Computed values

r2SCAN+rVV10 predicts that the (100) surface of InGe₂P (space group Cm, #8) (remark: may be polar) has a surface energy γ of 0.84 J/m².
DFT-HSE06 gives Lu₄SnGe₂O₁₂ (space group Cm, #8) a theoretical minimum direct band gap of 4.63 eV and a D_calc of 8.54 g/cm^3.
DFT-HSE06 predicts that Zn₂GaO₂N (space group P6₃mc, #186) has a V/N of 11.7 Å3/atom.
DFT-r2SCAN gives the (001) surface of chalcopyrite zinc germanium nitride a surface energy γ of 2.08 J/m².
r2SCAN+rVV10 predicts that InAlTe₂IBr (space group P3m1, #156) has a V/N of 35.9 Å3/atom.
perturbation theory (r2SCAN+U) gives tetragonal lead tungstate (temperature: 900, bands: hse06, carriers: electrons, doping: 19) a high-frequency dielectric constant ε∞ used in the AMSET calculation of 4.6.
DFT-HSE06 predicts that Zn₂BiSb₃ (space group P4₁, #76) has a theoretical band gap of 1.19 eV.
r2SCANh gives BaAu2SiS4 (space group C2221) a theoretical minimum direct band gap of 2.55 eV, a D_calc of 5.84 g/cm^3 and a decomposition energy (negative if stable) of 23 meV atom⁻¹.
Meep, on r2SCAN predicts that Ti₂TaB₄ (space group Imm2, #44) has a dense-line contrast of the mask of 97.0 % and a reticle-induced offset in best focus between two pitches of 5.8 nm.
r2SCAN+rVV10 with independent particles and HSE06's gap, where absorption reaches 1 per μm gives KTaSeS (space group P6₃mc, #186) (remark: by direct transitions alone, 0.51 eV above the indirect gap) an E(α = 1 μm⁻¹) of 1.72 eV.
DFT-r2SCAN predicts that NiMn₄N₅ (space group R-3m, #166) has a V/N of 9.0 Å3/atom.
r2SCAN+rVV10 gives Be₄GeTe₅ (space group P3m1, #156) a theoretical band gap of 1.11 eV.